rutile tin(IV) oxide, interstitial copper diffusion, path: the lowest for long-range travel along one line, charge +1 by PBEsol (remark: not checked against measurements) -> lowest principal component of the activation elastic dipole tensor, transition state minus the orientation average of the ground state (positive if the crystal expands) -2.3 eV, intermediate principal value of the saddle-point elastic dipole tensor relative to the orientation-averaged ground state (positive = expansive) -2.3 eV, max. principal value of the migration dipole tensor, transition state minus orientational average of the ground state (> 0 for expansion) -1.9 eV
wurtzite GaN [P63mc], Zr migration by the interstitial mechanism, path: the lowest for long-range travel within one plane, charge +2 by r²SCAN (remark: a rival form or path lies close; a doubtful electronic state; not checked against measurements) -> lowest principal component of the activation elastic dipole tensor, transition state minus the orientation average of the ground state (positive if the crystal expands) -5.2 eV, intermediate principal value of the saddle-point elastic dipole tensor relative to the orientation-averaged ground state (positive = expansive) -0.5 eV, max. principal value of the migration dipole tensor, transition state minus orientational average of the ground state (> 0 for expansion) 6.2 eV
monoclinic ZrO2 [P21/c], Ru migration by the interstitial mechanism, path: the lowest for long-range travel within one plane, charge +1 by HSE06 (remark: a rival form or path lies close; the supercell may bias an open shell's anisotropy; not checked against measurements) -> lowest principal component of the activation elastic dipole tensor, transition state minus the orientation average of the ground state (positive if the crystal expands) -3.2 eV, intermediate principal value of the saddle-point elastic dipole tensor relative to the orientation-averaged ground state (positive = expansive) 7.5 eV, max. principal value of the migration dipole tensor, transition state minus orientational average of the ground state (> 0 for expansion) 14.1 eV
wurtzite zinc monoxide [P63mc], interstitial helium diffusion, path: the lowest for long-range travel along one line, charge 0 by r²SCAN (remark: not checked against measurements) -> lowest principal component of the activation elastic dipole tensor, transition state minus the orientation average of the ground state (positive if the crystal expands) -1.0 eV, intermediate principal value of the saddle-point elastic dipole tensor relative to the orientation-averaged ground state (positive = expansive) 3.0 eV, max. principal value of the migration dipole tensor, transition state minus orientational average of the ground state (> 0 for expansion) 3.0 eV
zinc-blende SiGe [F-43m], Ga migration by the interstitial mechanism, an ordered alloy, path: the lowest for long-range travel, charge +1 by HSE06 (remark: not checked against measurements) -> lowest principal component of the activation elastic dipole tensor, transition state minus the orientation average of the ground state (positive if the crystal expands) -8.2 eV, intermediate principal value of the saddle-point elastic dipole tensor relative to the orientation-averaged ground state (positive = expansive) 6.8 eV, max. principal value of the migration dipole tensor, transition state minus orientational average of the ground state (> 0 for expansion) 6.8 eV
hexagonal lanthanum sesquioxide [P-3m1], interstitial hydrogen diffusion, path: the lowest for long-range travel within one plane, charge +1 by HSE06 (remark: a rival form or path lies close; not checked against measurements) -> lowest principal component of the activation elastic dipole tensor, transition state minus the orientation average of the ground state (positive if the crystal expands) -8.0 eV, intermediate principal value of the saddle-point elastic dipole tensor relative to the orientation-averaged ground state (positive = expansive) -4.1 eV, max. principal value of the migration dipole tensor, transition state minus orientational average of the ground state (> 0 for expansion) 3.7 eV
cubic boron nitride, interstitial cobalt diffusion, path: the lowest for long-range travel, charge 0 by r²SCAN (remark: a rival form or path lies close; not checked against measurements) -> lowest principal component of the activation elastic dipole tensor, transition state minus the orientation average of the ground state (positive if the crystal expands) -18.5 eV, intermediate principal value of the saddle-point elastic dipole tensor relative to the orientation-averaged ground state (positive = expansive) -5.1 eV, max. principal value of the migration dipole tensor, transition state minus orientational average of the ground state (> 0 for expansion) 16.5 eV
platinum (Pt) [Fm-3m], interstitial fluorine diffusion, path: the lowest for long-range travel by PBEsol (remark: this method missed its lab check) -> lowest principal component of the activation elastic dipole tensor, transition state minus the orientation average of the ground state (positive if the crystal expands) -5.2 eV, intermediate principal value of the saddle-point elastic dipole tensor relative to the orientation-averaged ground state (positive = expansive) -0.4 eV, max. principal value of the migration dipole tensor, transition state minus orientational average of the ground state (> 0 for expansion) 7.4 eV
alpha-aluminum(III) oxide, V_Al-mediated Be_Al diffusion, path: the lowest for long-range travel within one plane, charge -4 by PBEsol (remark: the pair may not be bound; a rival form or path lies close; not checked against measurements) -> lowest principal component of the activation elastic dipole tensor, transition state minus the orientation average of the ground state (positive if the crystal expands) -2.0 eV, intermediate principal value of the saddle-point elastic dipole tensor relative to the orientation-averaged ground state (positive = expansive) 7.9 eV, max. principal value of the migration dipole tensor, transition state minus orientational average of the ground state (> 0 for expansion) 19.0 eV
MnP-type nickel monosilicide [Pnma], V_Ni-mediated W_Ni diffusion, path: the lowest for long-range travel along one line by RPBE (remark: a rival form or path lies close; not checked against measurements) -> lowest principal component of the activation elastic dipole tensor, transition state minus the orientation average of the ground state (positive if the crystal expands) -15.1 eV, intermediate principal value of the saddle-point elastic dipole tensor relative to the orientation-averaged ground state (positive = expansive) -3.1 eV, max. principal value of the migration dipole tensor, transition state minus orientational average of the ground state (> 0 for expansion) 14.7 eV
hafnium(IV) silicate (HfSiO4) [I41/amd], interstitial nitrogen diffusion, path: the lowest for long-range travel along one line, charge -3 by r²SCAN (remark: a rival form or path lies close; not checked against measurements) -> lowest principal component of the activation elastic dipole tensor, transition state minus the orientation average of the ground state (positive if the crystal expands) -11.5 eV, intermediate principal value of the saddle-point elastic dipole tensor relative to the orientation-averaged ground state (positive = expansive) -8.5 eV, max. principal value of the migration dipole tensor, transition state minus orientational average of the ground state (> 0 for expansion) 0.4 eV
diamond (carbon), interstitial silicon diffusion, path: the lowest for long-range travel, charge 0 by PBEsol (remark: a change of spin could lower the barrier; the same calculation in r2SCAN missed its lab check) -> lowest principal component of the activation elastic dipole tensor, transition state minus the orientation average of the ground state (positive if the crystal expands) -39.5 eV, intermediate principal value of the saddle-point elastic dipole tensor relative to the orientation-averaged ground state (positive = expansive) 3.8 eV, max. principal value of the migration dipole tensor, transition state minus orientational average of the ground state (> 0 for expansion) 23.6 eV
rock-salt titanium(III) nitride, interstitial carbon diffusion, path: the lowest for long-range travel by RPBE (remark: not checked against measurements) -> lowest principal component of the activation elastic dipole tensor, transition state minus the orientation average of the ground state (positive if the crystal expands) -13.3 eV, intermediate principal value of the saddle-point elastic dipole tensor relative to the orientation-averaged ground state (positive = expansive) -2.5 eV, max. principal value of the migration dipole tensor, transition state minus orientational average of the ground state (> 0 for expansion) 8.5 eV
HfO2 [Pca21], C migration by the interstitial mechanism, path: the lowest for long-range travel along one line, charge -2 by HSE06 (remark: a rival form or path lies close; not checked against measurements) -> lowest principal component of the activation elastic dipole tensor, transition state minus the orientation average of the ground state (positive if the crystal expands) -2.0 eV, intermediate principal value of the saddle-point elastic dipole tensor relative to the orientation-averaged ground state (positive = expansive) 3.7 eV, max. principal value of the migration dipole tensor, transition state minus orientational average of the ground state (> 0 for expansion) 16.4 eV
elemental tantalum (Ta) [Im-3m], V_Ta-mediated Au_Ta diffusion, path: the lowest for long-range travel by r²SCAN (remark: the same calculation in PBEsol missed its lab check) -> lowest principal component of the activation elastic dipole tensor, transition state minus the orientation average of the ground state (positive if the crystal expands) 0.2 eV, intermediate principal value of the saddle-point elastic dipole tensor relative to the orientation-averaged ground state (positive = expansive) 3.5 eV, max. principal value of the migration dipole tensor, transition state minus orientational average of the ground state (> 0 for expansion) 3.5 eV
HfZrO4 [Pc], H migration by the interstitial mechanism, an ordered alloy, path: the lowest for long-range travel along one line, charge -1 by PBEsol (remark: a rival form or path lies close; not checked against measurements) -> lowest principal component of the activation elastic dipole tensor, transition state minus the orientation average of the ground state (positive if the crystal expands) -13.2 eV, intermediate principal value of the saddle-point elastic dipole tensor relative to the orientation-averaged ground state (positive = expansive) -1.8 eV, max. principal value of the migration dipole tensor, transition state minus orientational average of the ground state (> 0 for expansion) 6.5 eV
elemental rhodium (Rh) [Fm-3m], V_Rh-mediated Ta_Rh diffusion, path: the lowest for long-range travel by r²SCAN (remark: a rival form or path lies close; the same calculation in PBEsol missed its lab check) -> lowest principal component of the activation elastic dipole tensor, transition state minus the orientation average of the ground state (positive if the crystal expands) -1.6 eV, intermediate principal value of the saddle-point elastic dipole tensor relative to the orientation-averaged ground state (positive = expansive) 3.5 eV, max. principal value of the migration dipole tensor, transition state minus orientational average of the ground state (> 0 for expansion) 13.8 eV
beta-gallium sesquioxide, interstitial beryllium diffusion, path: the lowest for long-range travel along one line, charge +2 by PBEsol (remark: not checked against measurements) -> lowest principal component of the activation elastic dipole tensor, transition state minus the orientation average of the ground state (positive if the crystal expands) -1.4 eV, intermediate principal value of the saddle-point elastic dipole tensor relative to the orientation-averaged ground state (positive = expansive) 1.5 eV, max. principal value of the migration dipole tensor, transition state minus orientational average of the ground state (> 0 for expansion) 5.7 eV
cubic scandium sesquioxide, interstitial copper diffusion, path: the lowest for long-range travel, charge +1 by r²SCAN (remark: a rival form or path lies close; not checked against measurements) -> lowest principal component of the activation elastic dipole tensor, transition state minus the orientation average of the ground state (positive if the crystal expands) -4.7 eV, intermediate principal value of the saddle-point elastic dipole tensor relative to the orientation-averaged ground state (positive = expansive) 3.0 eV, max. principal value of the migration dipole tensor, transition state minus orientational average of the ground state (> 0 for expansion) 4.5 eV
wurtzite AlN [P63mc], Ru migration by the interstitial mechanism, path: the lowest for long-range travel within one plane, charge +2 by HSE06 (remark: a rival form or path lies close; not checked against measurements) -> lowest principal component of the activation elastic dipole tensor, transition state minus the orientation average of the ground state (positive if the crystal expands) 1.4 eV, intermediate principal value of the saddle-point elastic dipole tensor relative to the orientation-averaged ground state (positive = expansive) 5.0 eV, max. principal value of the migration dipole tensor, transition state minus orientational average of the ground state (> 0 for expansion) 17.0 eV
Au [Fm-3m], Ag migration by the vacancy mechanism, path: the lowest for long-range travel, on Au's site, paired with a vacancy of Au by PBEsol (remark: a rival form or path lies close; this method missed its lab check) -> lowest principal component of the activation elastic dipole tensor, transition state minus the orientation average of the ground state (positive if the crystal expands) 0.7 eV, intermediate principal value of the saddle-point elastic dipole tensor relative to the orientation-averaged ground state (positive = expansive) 2.1 eV, max. principal value of the migration dipole tensor, transition state minus orientational average of the ground state (> 0 for expansion) 6.7 eV
CuAu-I ordered In0.5Ga0.5As, interstitial boron diffusion, an ordered alloy, path: the lowest for long-range travel within one plane, charge +1 by r²SCAN (remark: not checked against measurements) -> lowest principal component of the activation elastic dipole tensor, transition state minus the orientation average of the ground state (positive if the crystal expands) -5.5 eV, intermediate principal value of the saddle-point elastic dipole tensor relative to the orientation-averaged ground state (positive = expansive) -0.7 eV, max. principal value of the migration dipole tensor, transition state minus orientational average of the ground state (> 0 for expansion) 7.3 eV
cuprite (red copper oxide), interstitial hydrogen diffusion, path: the lowest for long-range travel, charge +1 by DD-r2SCAN (remark: not checked against measurements) -> lowest principal component of the activation elastic dipole tensor, transition state minus the orientation average of the ground state (positive if the crystal expands) 0.9 eV, intermediate principal value of the saddle-point elastic dipole tensor relative to the orientation-averaged ground state (positive = expansive) 1.1 eV, max. principal value of the migration dipole tensor, transition state minus orientational average of the ground state (> 0 for expansion) 1.5 eV
bromellite (beryllium monoxide), V_O-mediated C_O diffusion, path: the lowest for long-range travel within one plane, charge 0 by HSE06 (remark: a rival form or path lies close; not checked against measurements) -> lowest principal component of the activation elastic dipole tensor, transition state minus the orientation average of the ground state (positive if the crystal expands) -5.7 eV, intermediate principal value of the saddle-point elastic dipole tensor relative to the orientation-averaged ground state (positive = expansive) 8.9 eV, max. principal value of the migration dipole tensor, transition state minus orientational average of the ground state (> 0 for expansion) 13.6 eV